Task: estimate the r²SCAN+D3(BJ)-ATM result for monoclinic Sn₄Cu₃Au₄Pd (space group C2/m, No. 12).
Answer: energy of formation -0.13 eV/atom

Task: estimate the MACE-MPA-0 (machine-learned potential) result for tetragonal Cu₂Sc (space group I4/mmm, No. 139).
Answer: energy of formation -0.25 eV/atom

Task: estimate the GGA-PBE result for L12 Pt₃Ni.
Answer: energy of formation -0.07 eV/atom

Task: estimate the vdW-DF result for trigonal Mo₂Nb₂CAs₃ (space group P3m1, No. 156).
Answer: energy of formation -0.14 eV/atom

Q: What does LDA give for orthorhombic manganese disulphide (space group Pnnm, No. 58) (remark: not the ground state; doubtful: it includes the strain energy of another functional's geometry)?
A: The energy of formation is -0.84 eV/atom.
In the lab, MnS2 (Pa-3) shows a formation enthalpy of -224 kJ/mol (298 K).

Q: What does PET-OMat-S (machine-learned potential) give for monoclinic diantimony trisulfide (space group C2/m, No. 12) (remark: doubtful: it includes the strain energy of another functional's geometry)?
A: The energy of formation is -0.20 eV/atom.
In experiments on Sb2S3 (Pnma), the formation enthalpy is -0.312 eV/atom (298 K).

Q: What does GGA-PBEsol give for rhombohedral Al₂LuLaO₆ (space group R32, No. 155) (remark: doubtful: it includes the strain energy of another functional's geometry)?
A: The energy of formation is -3.32 eV/atom.

Q: What does SCAN give for rhombohedral CrTaCN (space group R3m, No. 160) (remark: doubtful: it includes the strain energy of another functional's geometry)?
A: The energy of formation is -0.69 eV/atom.

Task: estimate the SevenNet-0 (machine-learned potential) result for rhombohedral In₃ScO₆ (space group R3, No. 146).
Answer: energy of formation -2.07 eV/atom

Task: estimate the SevenNet-l3i5 (machine-learned potential) result for trigonal ZnCd₂F₆ (space group P-3m1, No. 164).
Answer: energy of formation -2.21 eV/atom

Q: What does rev-vdW-DF2 give for monoclinic AlB₄N₄As (space group Cm, No. 8)?
A: The energy of formation is -0.61 eV/atom.

Task: estimate the GGA-PBEsol result for monoclinic TaLi₅Se₅ (space group C2/m, No. 12) (remark: doubtful: it includes the strain energy of another functional's geometry).
Answer: energy of formation -0.98 eV/atom

Q: What does r²SCAN give for Mg2Cd2ZnHgTe6 (space group P1)?
A: The energy of formation is -0.66 eV/atom.

Task: estimate the r²SCAN+rVV10 result for hexagonal WNbSe₄ (space group P-6m2, No. 187).
Answer: energy of formation -0.79 eV/atom

Q: What does LDA give for VMoSSe3 (space group P3m1) (remark: doubtful: it includes the strain energy of another functional's geometry)?
A: The energy of formation is -0.81 eV/atom.

Task: estimate the GGA-PBE result for WMo7N8 (space group P-6m2) (remark: doubtful: it includes the strain energy of another functional's geometry).
Answer: energy of formation -0.59 eV/atom